First-principles data

- magnesium indium telluride in I-4, tetragonal: r2SCAN+rVV10 energy of formation -0.6 eV per atom
- O7 Sr1 Ti3(010) slab in P2_1/m, monoclinic: r2SCAN surface energy 1.0 J/m²
- Ga1 La6 Te5 in P-3m1, trigonal: r2SCAN+D4 (remark: the magnetic order is undecided) largest atomic moment 0.25 μB, magnetisation 0.00 T, size of the spin polarisation at Fermi level 0.00 %, lead of parallel spins over the best other order -3 meV per magnetic atom
- B2 Ge1 Mo1 Ta1 in Pmmn, orthorhombic: r2SCAN shear modulus 161 GPa, Young's modulus 392 GPa